DFT results

| Formula | Case | Theory | Remark | E_sol (from rock-salt SrO, releasing m-HfO₂) [eV per Sr] |
|---|---|---|---|---|
| unsupported 6-cation-layer (001) slab cleaved from ferroelectric o-Hf₀.₅Zr₀.₅O₂ (Pca21) | polar axis c, Hf and Zr in alternate planes, 1×2 cell, with 2 × (OH⁻ added on the positive face and H⁺ added on the negative face), doped with 1 Sr for Hf and 1 O vacancy per 53 Å² cell, dopants in the outermost cation layer at the polarization's positive face | LDA on r²SCAN+rVV10 geometries | not checked against measurements; includes a lasting rearrangement of the host | -1.285 |